According to r2SCAN meta-GGA, the 193Ir Mössbauer effect in Au1 Ir1 Mg2 in Fm-3m has an isomer shift against Ir metal (Ir) of 0.06 mm/s and a quadrupole splitting (Ir) of 0.00 mm/s.
At the r2SCAN meta-GGA level, the 193Ir Mössbauer spectrum of Ir2NbGa in P4/mmm shows an isomer shift against Ir metal (Ir) of 0.24 mm/s.
At the r2SCAN meta-GGA level, the 193Ir Mössbauer effect in Ga1 Ir2 Y2 in Immm shows an isomer shift against Ir metal (Ir) of 1.19 mm/s.
At the r2SCAN meta-GGA level, the 193Ir Mössbauer effect in In2 Ir1 La6 Rh1 in R-3 shows an isomer shift against Ir metal (Ir) of 3.94 mm/s.
At the r2SCAN meta-GGA level, the 193Ir Mössbauer effect in Ga5 Ir2 Sc5 in Immm shows an isomer shift against Ir metal (Ir) of 0.67 mm/s.
At the r2SCAN meta-GGA level, the 193Ir Mössbauer effect in Ba1 In1 Ir1 Zn2 in P4/mmm shows an isomer shift against Ir metal (Ir) of 0.15 mm/s.
According to r2SCAN meta-GGA, the 193Ir Mössbauer effect in Ba3 Ir4 Zn4 in I-43m has an isomer shift against Ir metal (Ir) of 0.41 mm/s.
According to r2SCAN meta-GGA, the 193Ir Mössbauer effect in Ir4 Mg3 Ti1 in P4/mmm has an isomer shift against Ir metal (Ir) of 0.22 mm/s.
At the r2SCAN meta-GGA level, the 193Ir Mössbauer spectrum of YMg4Ir in Pmma shows an isomer shift against Ir metal (Ir) of 1.44 mm/s.
At the r2SCAN meta-GGA level, the 193Ir Mössbauer spectrum of RhIrZn2 in Fm-3m shows an isomer shift against Ir metal (Ir) of -1.02 mm/s and a quadrupole splitting (Ir) of 0.00 mm/s.
According to r2SCAN meta-GGA, the 193Ir Mössbauer effect in Ir2 Sn3 Ti3 in P-62m has an isomer shift against Ir metal (Ir) of 0.70 mm/s.
At the r2SCAN meta-GGA level, the 193Ir Mössbauer effect in Ge2 Ir1 Mn1 in C2/m shows an isomer shift against Ir metal (Ir) of -0.46 mm/s.
At the r2SCAN meta-GGA level, the 193Ir Mössbauer effect in Ba2 Ir1 Pd3 Sb4 in P-4m2 shows an isomer shift against Ir metal (Ir) of -0.70 mm/s.
According to r2SCAN meta-GGA, the 193Ir Mössbauer effect in Au1 Ir2 Y3 in P4/mmm has an isomer shift against Ir metal (Ir) of 1.51 mm/s.
At the r2SCAN meta-GGA level, the 193Ir Mössbauer effect in iridium sesquiselenide in R-3c shows an isomer shift against Ir metal (Ir) of -0.75 mm/s.
According to r2SCAN meta-GGA, the 193Ir Mössbauer effect in Ir2 N1 Zr4 in Fd-3m has an isomer shift against Ir metal (Ir) of 1.76 mm/s.